The (010) surface of Ti4Ni2P3 (Amm2) (16.1 Å film) was studied in HSEsol, where its calculated electronic band gap equals 0.00 eV.
A (1 0 0) slab of MgCaGe (Pnma) (14.8-Å-thick slab) was studied in HSE06 hybrid DFT, where its calculated electronic band gap equals 0.45 eV.
A (1 0 0) slab of V₂HfP (Cmcm) (8.3-Å-thick slab) was studied in HISS, where its calculated electronic band gap equals 0.00 eV.
Within HSEsol, a (0 1 0) slab of AlCuNi (Cmcm) (11.7-Å-thick slab) is found to have a calculated electronic band gap of 0.00 eV.
Within HSE06 hybrid DFT, a (0 1 0) slab of VCsCl₆ (C2/m) (13.8-Å-thick slab) is found to have a calculated electronic band gap of 1.98 eV.
Within r2SCAN+SOC, a (1 0 0) slab of Au₃Zr (Pmmn) (7.2-Å-thick slab) is found to have a calculated electronic band gap of 0.00 eV.
Within r2SCAN+rVV10, the (001) surface of Y6CoCu5 (Immm) (21.6 Å film) is found to have a calculated electronic band gap of 0.00 eV.
Within HSE06 hybrid DFT, the (100) surface of CsGaBr4 (Pnma) (12.2 Å film) is found to have a calculated electronic band gap of 4.88 eV.
Within vdW-DF2, the (11-20) surface of Y4InSnC2 (P-6m2) (8.9 Å film) is found to have a calculated electronic band gap of 0.00 eV.
PbCdBr2I2 (P-1) was studied in HSE06 hybrid DFT, where its calculated electronic band gap equals 3.36 eV.
Ca4Bi4O8ICl3 (Cm) was studied in HSE06 hybrid DFT, where its calculated electronic band gap equals 4.40 eV.
Bi₃Mg₂Sr₄P (Cm) was studied in HSE06 hybrid DFT, where its calculated electronic band gap equals 0.95 eV.
The (100) surface of InPS2Se2 (C2) (5.9 Å film) was studied in DFT (PBEsol), where its calculated electronic band gap equals 1.04 eV.
Within HSEsol, the (100) surface of Ag2InGaSe2Te2 (C2) (15.6 Å film) is found to have a calculated electronic band gap of 0.83 eV.
A (1 0 0) slab of Nb₂ScB₄ (Immm) (7.8-Å-thick slab) was studied in HSE06 hybrid DFT, where its calculated electronic band gap equals 0.00 eV.
A (11-20) surface slab of InTi₂N (thickness: approx. 9 Å, indexing: ordered cell, substitution: Ga for outermost In) was studied in HSE06 hybrid DFT, where its calculated electronic band gap equals 0.00 eV.
Hg₂Cd₂SeS₃ (Cm) was studied in HSE06 hybrid DFT, where its calculated electronic band gap equals 0.73 eV.
Within HSE06 hybrid DFT, a 2D sheet of Mn₂GeI₆ (P-31m) (2 ML) (remark: not the ground state) is found to have a calculated electronic band gap of 3.43 eV.
Within DFT (PBEsol), a (1 0 0) slab of Hg₂Cd₂MgSe₅ (I-4m2) (6.5-Å-thick slab) is found to have a calculated electronic band gap of 1.07 eV.
Within DFT-LDA, a 2D sheet of Hf₄Se₅Te₃ (Pm) (1 layer thick) is found to have a calculated electronic band gap of 0.00 eV.
Cu₄NiRh (P4/mmm) was studied in DFT-LDA, where its calculated electronic band gap equals 0.00 eV.
Within HSE12s+SOC, Mg2IrSi2 (P4/mbm) is found to have a calculated electronic band gap of 0.00 eV.
Within HSE12s, a (0001) surface slab of Al₃Cr (approximately 9 Å thick, with Zn on the outermost Al sites) is found to have a calculated electronic band gap of 0.00 eV.
Within rSCAN, a (0 0 1) slab of MgCaS₂ (Cmcm) (16.4-Å-thick slab) is found to have a calculated electronic band gap of 3.64 eV.
Ru₄Zr₃Mg (C2/m) was studied in DFT (PBEsol), where its calculated electronic band gap equals 0.00 eV.
Within mBEEF, AgYCaS₃ (P2₁/m) is found to have a calculated electronic band gap of 1.58 eV.
The (10-10) surface of TbPt2In (P63/mmc) (3.9 Å film) was studied in DFT (PBEsol), where its calculated electronic band gap equals 0.00 eV.
A (110) surface slab of Pd₂TiZr (thickness: approx. 13 Å, indexing: ordered cell, substitution: Pt for outermost Pd) was studied in HSE06 hybrid DFT, where its calculated electronic band gap equals 0.00 eV.
Within TASK, the (101) surface of PuIn (P4/mmm) (10.5 Å film) is found to have a calculated electronic band gap of 0.00 eV.
A 2D sheet of YClBr₂ (C2/m) (3 ML) was studied in HSE06+D3(BJ), where its calculated electronic band gap equals 5.15 eV.
Ag2In4BiSbTe4 (C222) was studied in HSE06 hybrid DFT, where its calculated electronic band gap equals 0.19 eV.
Within HSE06 hybrid DFT, a (0 0 1) slab of ZnCsI₃ (C2/m) (12.3-Å-thick slab) is found to have a calculated electronic band gap of 4.50 eV.